Computed values

Crystal  Space group  Case  Functional  Result
HfTiTe3  P21/m, #11  -  SevenNet-l3i5 (machine-learned potential)  average volume per atom 26.7 Å³/atom
TaNbAl6  P4/nmm  2 + 2 superlattice  HSE06  incompressibility 139 GPa